La$_{2}$NSeF [C2/m, monoclinic], (110) surface, 11.4 Å film by HISS => VBM depth below vacuum 5.38 eV